When wurtzite AlN with 16.7% Ca and 16.7% Si on the cation sublattice ((0001) growth plane, +1% biaxial strain, disorder represented by a single quasi-random Al32Ca8Si8N48 supercell) is calculated with r2SCAN+rVV10, the mean Born effective charge of N, ⊥ c is -2.61 e and the mean Born effective charge of nitrogen parallel to the c axis is -2.70 e.
We ran r2SCAN+rVV10 + SOC on the Mo_Se–V_Se complex with the vacancy across the layer in free-standing monolayer 2H-MoSe2 (remark: such values missed their lab check) and found that its (+/0) defect level above the top of the valence band is 0.13 eV, its (+/0) defect level below the bottom of the conduction band is 1.33 eV, its Fermi-level position of the +1/0 charge-state transition, with the vacuum level as zero is -5.35 eV, its (0/-) defect level above the top of the valence band is 1.26 eV, its (0/-) defect level below the bottom of the conduction band is 0.20 eV and its Fermi-level position of the 0/-1 charge-state transition, with the vacuum level as zero is -4.22 eV.
We ran ωB97M-V//ωB97X-D3(BJ) on ion-pair production in the gas phase (e + SiF2(OSiH3) → SiF(OSiH3)⁺ + F⁻ + e) (remark: not checked against measurements) and found that its thermochemical threshold Eth(0 K) is 10.56 eV.
When a surface Al atom (bonded to 6 Ru and 2 Al, and to Si of the adsorbate; 0.2 Å above the adsorbate-free surface's top heavy atom) beside reacted SiH3(NiPr2) (split into C6H15NSi (on Al and Ru) and 2 × H (on Ru)) on clean RuAl(110) (θ = 1.00 nm⁻²) is calculated with r2SCAN ΔSCF on r2SCAN+rVV10 geometries (remark: its lab check passed, but had no case like this; its calibration, in a metal, may not carry over; other products may be lower), the binding energy of the Al 2p3/2 photoemission line (zero at the Fermi level, calibrated using one measured line) is 72.29 eV.
We ran scalar-relativistic PBE0 on an isolated system of one neutral boron atom and one neutral zinc atom (lowest electronic state found, head-on collision, vs. center-of-mass energy) (remark: not checked against measurements) and found that its minimum internuclear distance at a collision energy of 1 eV is 1.656 angstrom, its minimum internuclear distance at a collision energy of 3 eV is 1.472 angstrom, its minimum internuclear distance at a collision energy of 10 eV is 1.219 angstrom, its minimum internuclear distance at a collision energy of 30 eV is 0.962 angstrom, its minimum internuclear distance at a collision energy of 100 eV is 0.705 angstrom and its minimum internuclear distance at a collision energy of 300 eV is 0.516 angstrom.
We ran HSE06 on r2SCAN geometries on an O atom (bonded to 2 Ga and 1 Zn; 3.66 Å from the defect) at an O vacancy holding one H (charge -1; as H on metal; the missing O was bonded to 2 Ga and 1 Zn; nearest metals In at 1.8 Å, Zn at 2.1 Å, Ga at 2.7 Å, In at 3.0 Å and Ga at 3.1 Å) in amorphous indium gallium zinc oxide with an atomic ratio of In:Ga:Zn = 1:1:2 (remark: such values missed their lab check; a learned potential made the glass; it may ionize in a larger cell; metals trap two of the electrons, and in HSE06 such forms are almost never as stable as charge +1) and found that its ¹⁷O quadrupolar coupling constant C_Q is 5.11 MHz.
When Cu segregated at the Σ3 (111)[1-10] symmetric tilt grain boundary in fcc Ir (1 solute atom per 0.77 nm²) is calculated with GGA-PBEsol (remark: the same calculation in r2SCAN missed its lab check), the min E_seg vs. substitutional solute in bulk Ir (E_seg < 0: segregation favored) is -0.22 eV.
When a complex of an O-site vacancy and a N substitutional on O in monoclinic ZrO2 (#14) (charge-state-specific ground-state geometry) is calculated with r²SCAN (remark: the supercell may bias an open shell's anisotropy; not checked against measurements), the strain derivative of the formation energy in charge state 0 under tensile biaxial strain in the (001) plane is 3 meV/% and the formation energy change per unit tensile strain under [100] uniaxial stress, defect charge 0 is -15 meV/%.
We ran r2SCAN+rVV10//rev-vdW-DF2 on the reaction CH3CNC* + O* → CH2CNC* + OH* on Ru(0001) (remark: not checked against measurements) and found that its energy change of the surface reaction, each species adsorbed on its own is 0.55 eV.
We ran a collision-limit estimate on r2SCAN-D4//PBE0-D3(BJ) on the gas-phase reaction Hf(NMe2)3(acac) → Hf(NMe2)2(acac) + NMe2 (acac: acetylacetonato) (remark: not checked against measurements) and found that its upper bound on log10(k∞/s⁻¹) at 200 °C is -10.5, its upper bound on log10(k∞/s⁻¹) at 300 °C is -5.1 and its upper bound on log10(k∞/s⁻¹) at 400 °C is -1.4.
When a Ga self-interstitial in wurtzite GaN (S = 1/2 center, net charge +2, symmetry ~C3v) is calculated with r2SCAN on HSE06 geometries, the sum of Ga atomic spin populations is 0.45 electrons and the sum of N atomic spin populations is 0.55 electrons.
We ran r2SCAN+rVV10 on an O atom (in C3NiO3; bonded to C; O-C 1.14 Å) of reacted Ni(CO)4 (split into C3NiO3 (on Al and Ni) and CO (on Ni)) on clean NiAl(110) (θ = 1.08 nm⁻²) (remark: other products may be lower) and found that its vertical position with respect to the top non-H surface atom prior to adsorption is 4.4 angstrom.
We ran DD-PBE0 on HSE06 geometries on a C substitutional on Si in beta-Si3N4 (charge -3, spin 1/2, about C1 symmetry, nucleus: Si with 4 N at 1.73 to 1.77 Å, 3.03 Å from the atom with the most spin) (remark: this charge is never the stable one; the isotropic part lacks core polarization) and found that its isotropic part of the ²⁹Si hyperfine tensor is -18.2 MHz and its b(²⁹Si) (A∥ = a + 2b) is -2.63 MHz.
When an N atom (in NH3, which has no bond to the surface; bonded to 3 H; accepting an H bond from O) of reacted NH2 (turned into NH3 (with H from the slab, with no bond to the surface)) on O-terminated TiN(111) (1 ML of O on the sites of the next N layer, with H on one third of the O atoms) (θ = 1.08 nm⁻²) is calculated with RPBE ΔSCF on r2SCAN+rVV10 geometries (remark: its lab check passed, but had no case like this; an idealized termination; other products may be lower; a charge-transfer final state, so the main line may lie higher), the binding energy of the N 1s photoemission line (zero at the Fermi level, calibrated using one measured line) is 400.65 eV and the N 1s BE shift from the substrate signal is 3.43 eV.
When the band of the torsion of CH3 bonded to Si (2 modes per cell) at the reacting site after the step SiMe3(NMe2) → SiMe3* + NMe2* on adsorbate-free (0001) surface of the α polymorph of Al2O3 (1.4 nm² surface cell) is calculated with rev-vdW-DF2 (remark: not checked against measurements; the product may have lower forms), the absolute IR intensity A per cell (E-field perpendicular to the surface) is 0.4 km/mol.
When an O atom (neighbours Ga at 1.90 Å (which has 4 O), Zn at 1.97 Å (4 O), Zn at 2.00 Å (4 O), Zn at 2.13 Å (5 O)) in amorphous indium gallium zinc oxide with an atomic ratio of In:Ga:Zn = 2:1:2 (quenched structure 3, no defects) is calculated with r2SCAN ΔSCF (remark: not checked against measurements; a learned potential made the glass), the O 1s core-level shift (CLS) from the mean O binding energy in the pristine film is 0.52 eV.
When a threefold-coordinated Si atom with one dangling bond and three N neighbours, near the interface between Si3N4 and the polar faces of GaN (5.1 Å into the amorphous Si3N4 from interface 2, the N face, (000-1), of GaN against Si3N4, total charge 0, reaction: Si• + H2 → Si-H + H) is calculated with HISS + transition-state theory with a kT/h prefactor (remark: one path at one site in one model; not checked against measurements), the common logarithm of the forward rate coefficient in s⁻¹, with zero-point correction, at 125 °C is 9.1 and the common logarithm of the forward rate coefficient in s⁻¹, with zero-point correction, at 400 °C is 10.9.
We ran LAK on r2SCAN geometries on a Zn atom (bonded to 5 O at 1.93 to 2.39 Å) in a-InGaZnO4 at a low density of 5.24 g/cm³ (quenched structure 2, no defects) (remark: such values missed their lab check; a learned potential made the glass) and found that its electric quadrupole interaction constant C_Q(⁶⁷Zn) is -24.9 MHz.
We ran r2SCAN on r2SCAN+rVV10 geometries on a C atom (in C6H15HfO3; bonded to 3 H and C; one of 3 alike) of the adsorbed product of the step O-H* + Hf(OEt)4 → O-Hf(OEt)3* + EtOH on α-cristobalite SiO2(101) surface with 4.9 single silanol groups per nm² (θ = 0.61 nm⁻²) (remark: the product may have lower forms) and found that its net Bader charge of the carbon atom in the ground state is -0.01 e, its C Bader charge (core-hole state, incl. hole charge) is -1.11 e and its core-hole-induced increase in the adsorbate's Bader electron count (overestimates CT) is 0.05.
When tetragonal Pd2LaSi2 (#139) (structure optimized with r2SCAN) is calculated with PBEsol + Boltzmann transport with a constant mean free path (remark: not checked against measurements), the three-axis average of the transverse orbital MR at a field-mean free path product of 100 T nm is 0.78 %, the three-axis average of the transverse orbital MR at a field-mean free path product of 1000 T nm is 21 %, the orbital Δρ/ρ (B ∥ I, three-axis average, Bℓ = 100 T nm) is 0.25 % and the orbital Δρ/ρ (B ∥ I, three-axis average, Bℓ = 1000 T nm) is 9.6 %.
When the reaction Mo((CH3)3CN)2(N(CH3)2)2* → Mo((CH3)3CN)(N(CH3)2)2* + (CH3)3CN* on Mo(110) precovered with 9.1 NH per nm² (supercell area of 1.75 nm²) is calculated with rev-vdW-DF2 (remark: this method missed its lab check on clean surfaces' barriers; the layer rearranges into a higher form than its reference, and a lower one may exist; it binds differently on the clean surface), the ΔETS relative to the clean surface (gas-phase reference for both) is 4.54 eV.
We ran DD-PBE0 on r2SCAN geometries on an added Ni atom in a-SiN:H (H content 20 at.%) (ensemble mean over amorphous models, lowest-energy site in each) (remark: not checked against measurements; the glass is a bond-switching model) and found that its (+/0) defect level above the top of the valence band is 3.56 eV.
When Gd- and Nb-codoped o-Hf0.5Zr0.5O2 (Pca2₁), Gd at 12.5% and Nb at 12.5% of the cation sublattice (zero stress, single Hf12Zr12Gd4Nb4O64 SQS cell, homogeneous polarization switching with polar and spacer layers interchanged) is calculated with r2SCAN+rVV10 (remark: this method missed its lab check; real films switch at far lower fields), the ideal coercive field from the steepest point of the switching energy profile, forward is 6.9 MV/cm and the theoretical intrinsic coercivity from the steepest slope of the polarization-reversal path, backward is 10.1 MV/cm.
When solid Ru2(C5H4Me)2(CO)4 (P21/c molecular crystal with 2 formula units in the primitive unit cell) is calculated with rev-vdW-DF2, the average Ru-C bond distance is 2.171 angstrom, the mean bridged Ru-Ru distance is 2.740 Å, the shortest C···H contact between neighbouring molecules is 2.58 angstrom, the shortest O···H contact between neighbouring molecules is 2.36 angstrom and the closest intermolecular C···C contact is 3.47 angstrom.